Calculated properties

PBE run on LaFePtSi2 (space group I-4m2) finished: volume = 17.2 Å³ per atom